First-principles data

MACE-MPA-0 (machine-learned potential) run on PbSnSSe (P2/m), -1.6% biaxial strain in the (010) plane finished: mean atomic volume = 27.2 Å³ per atom
DFT-PBEsol run on Zn4MgTe5 (R-3m, #166) finished: calculated E_gap = 0.00 eV
HISS run on TaNb3Mo4 (Pmmm), +0.8% uniaxial strain along [010] finished: average DOS within approximately ±0.2 eV of the Fermi level = 0.557 states/eV per atom, energy difference ΔE with respect to the unstrained lattice = 0.204 meV atom⁻¹, applied uniaxial stress (σ > 0 for tension) = 0.659 GPa
LAK run on TiScN2 (R-3m, #166) finished: calculated E_gap = 0.00 eV
MACE-MPA-0 (machine-learned potential) run on In3AgSr2 (Cm, #8) finished: lowest optical-branch frequency at the BZ center (negative for an imaginary mode) = 45.75 cm^-1
WC run on SnHf2N (R-3m, #166), fixed Ti2SnN cell finished: calculated E_gap = 0.00 eV
DFT-r2SCAN run on B2AsSb (R3m), -1.5% uniaxial strain along [1-100] finished: calculated min. direct gap = 1.574 eV
DFT-HSE06 run on Cs2ZrCl4Br2 (C2/m) finished: calculated E_gap = 4.51 eV
rVV10 run on Sn3ZrTe8 (P2/m, #10) finished: E_f = -0.25 eV per atom
r²SCAN+D3(BJ)-ATM run on 1T-TiS2, [11-20], [1-100] shear strain component = +1.12% (remark: doubtful: the gap is so narrow that the bands may be crossed or inverted) finished: calculated min. direct gap = 0.548 eV
DFT-PBEsol run on YGa6AlN8 (P-42m) finished: mean atomic volume = 12.0 Å³ per atom
DFT-PBEsol run on ScZrNi2 (P4/mmm), on the lattice of ScZrRu2 finished: calculated E_gap = 0.00 eV
DFT-r2SCAN run on Al3InSb4 (Pmm2, #25), ε = +1.6% along [100], all other strain components zero finished: static ε_r = 12.9
DFT-PBEsol run on Pt2TiZrSi2 (P-4m2, #115) finished: electron band mass = 0.50 m₀
PET-OMat-S (machine-learned potential) run on Pd2YBaP2 (P-3m1, #164) finished: bulk modulus K = 84 GPa
WC run on SiGe (P-6m2) (remark: doubtful: the gap is so narrow that the bands may be crossed or inverted) finished: calculated min. direct gap = 0.259 eV